Calculated properties

[r2SCAN meta-GGA] Rh2Ca3As3 in Cmcm: average QTAIM charge of Ca = 1.38 e, average QTAIM charge of Rh = -0.75 e, average QTAIM charge of As = -0.88 e
[r2SCAN+rVV10] Tc2VO8 in C2/m: electron effective mass = 1.10 m₀
[r2SCAN+U] MnSr3Si2O8 in P-3m1: band gap pressure coefficient = -3.8 meV/GPa, theoretical ∂Eg/∂(ln V) = 0.40 eV, theoretical dE_g^dir/d ln V = 0.40 eV, fractional change in magnetic moment per fractional change in volume = 0.02, bulk modulus = 106 GPa
[r2SCAN meta-GGA] CoTa3B7 in Cmcm: reflectance at 450 nm = 55 %, reflectance at 550 nm = 60 %, reflectance at 633 nm = 60 %, reflectance at 650 nm = 61 %
[r2SCAN+rVV10] Ba2AsTe5 in Cm: average QTAIM charge of Ba = 1.43 e, average QTAIM charge of As = -0.04 e, average QTAIM charge of Te = -0.56 e
[r2SCAN+rVV10] Sb2AsTe in R-3m: elastic constant C11 = 86.6 GPa, elastic constant C12 = 45.4 GPa, elastic constant C13 = 63.5 GPa, elastic constant C33 = 72.3 GPa, elastic constant C44 = 37.8 GPa, elastic constant C14 = 23.3 GPa
[r2SCAN+rVV10 shifted to the HSE06 gap] C20H22CuO4 in P-1: direct absorption onset at α = 1 μm⁻¹ = 3.43 eV, theoretical absorption onset relative to the band gap = 0.46 eV, direct absorption onset at α = 10 μm⁻¹ = 3.52 eV, α_direct at λ = 589 nm = 0.00 per μm, ideal PCE at 0.5 μm absorber thickness (direct transitions only) = 1.5 %
[r2SCAN with spin–orbit coupling] PtCo in C2/m: MCA constant = 7.27 MJ/m³, E_MAE = 1.2 meV per magnetic atom, magnetocrystalline anisotropy field μ₀H_A = 17 T, hardness parameter κ = 2.81, theoretical maximum energy product = 230 kJ/m³, magnetization due to electron spin = 1.07 T [measured: PtCo (L10, P4/mmm): magnetic anisotropy constant 5 MJ/m³ (uniaxial Ku, rounded to one digit); PtCo (L1_0, P4/mmm): saturation magnetisation 1.01 T]
[r2SCAN meta-GGA] ZnPd2Sc in P4/mmm: closest Pd–Zn contact distance = 2.71 Å, closest Sc–Pd contact distance = 2.79 Å
[r2SCAN meta-GGA] Rh2MoV3 in Cmmm: main component Vzz of the EFG tensor at Mo = 2.91 ×10²¹ V/m², EFG asymmetry parameter η at the Mo site = 0.16, modulus of the molybdenum nuclear quadrupole coupling e²Qq/h = 1.55 MHz, position of the highest-frequency peak in the molybdenum NQR spectrum = 0.462 MHz
[r2SCAN meta-GGA] GaIr5Sc6 in Immm: absorptive part of the interband relative permittivity at 0.5 eV = 90, absorptive part of the interband relative permittivity at 0.75 eV = 134, absorptive part of the interband relative permittivity at 1 eV = 72, absorptive part of the interband relative permittivity at 1.25 eV = 35, absorptive part of the interband relative permittivity at 1.5 eV = 22, absorptive part of the interband relative permittivity at 2 eV = 10
[r2SCAN meta-GGA] Sr2ScZn3Sn4 in P-4m2: density of electronic states at εF = 0.36 per eV per atom
[r2SCAN meta-GGA] Au2KCs3O in Immm: main component Vzz of the EFG tensor at K = -8.54 ×10²¹ V/m², EFG asymmetry parameter η at the K site = 0.12, modulus of the potassium nuclear quadrupole coupling e²Qq/h = 12.5 MHz, position of the highest-frequency peak in the potassium NQR spectrum = 6.24 MHz, main component Vzz of the EFG tensor at O = -2.16 ×10²¹ V/m², EFG asymmetry parameter η at the O site = 0.57
[r2SCAN+rVV10] AgSrSeBr in R-3m: electron effective mass for density of states calculations = 0.33 m₀, Nc at room temperature = 4.8e+18 cm⁻³, ΔE to next CB = 0.83 eV, hole effective mass = 2.3 m₀, hole density-of-states effective mass = 4.0 m₀, NV (300 K) = 2e+20 cm⁻³
[r2SCAN meta-GGA] Pt2RhMg4 in R-3m: per-atom electron population of the occupied Rh(4d) states = 8.9, DOS-weighted average of E − EF over occupied Rh 4d states = -1.76 eV, per-atom electron population of the occupied Pt(5d) states = 9.5, DOS-weighted average of E − EF over occupied Pt 5d states = -3.16 eV
[r2SCAN+U] CoCeLi2O4 in I-42m: average QTAIM charge of Li = 0.89 e, average QTAIM charge of Ce = 2.30 e, average QTAIM charge of Co = 1.33 e, average QTAIM charge of O = -1.35 e
[r2SCAN meta-GGA] Pd3SrB in Pm-3m: closest Pd–B contact distance = 2.18 Å, closest Sr–Pd contact distance = 3.08 Å
[r2SCAN+U] MnCoMgF6 in P-31c: mean local plus induced spin moment per Co atom = 3 μB, mean local plus induced spin moment per Mn atom = 5 μB
[r2SCAN meta-GGA] Y4NiAl3 in P4/mmm: average QTAIM charge of Y = 1.39 e, average QTAIM charge of Ni = -1.62 e, average QTAIM charge of Al = -1.32 e
[r2SCAN+U] CaCo2(PO4)2 in C2/c: elastic constant C44 = 38.3 GPa, elastic constant C55 = 35.9 GPa, elastic constant C66 = 48.9 GPa, elastic constant C15 = -19.0 GPa, elastic constant C25 = 12.4 GPa, elastic constant C35 = -2.0 GPa
[r2SCAN meta-GGA] RhRuBaGe2 in I-4m2: wavelength of the reflectance dip = 460 nm, dip reflectivity R_dip = 40 %
[r2SCAN meta-GGA] YRu2Al2B in P4/mmm: lightness (L*) = 68, CIE a* = 4, b* value = 3, chroma C* = 5
[r2SCAN+rVV10] C30H30ClNO6S in P1: main component Vzz of the EFG tensor at N = -10.6 ×10²¹ V/m², EFG asymmetry parameter η at the N site = 0.15, modulus of the nitrogen nuclear quadrupole coupling e²Qq/h = 5.25 MHz, position of the highest-frequency peak in the nitrogen NQR spectrum = 4.14 MHz, main component Vzz of the EFG tensor at S = 4.34 ×10²¹ V/m², EFG asymmetry parameter η at the S site = 0.01
[r2SCAN meta-GGA] Al8ScLa3 in R3m: per-atom electron population of the occupied Al(3p) states = 2.1, DOS-weighted average of E − EF over occupied Al 3p states = -2.95 eV